First-principles data

CdBe3S3Se (Pmm2) (+3% uniaxial strain along [100]) was studied in r²SCAN (remark: without LO-TO splitting), where its top zone-centre optical mode equals 599 cm-1.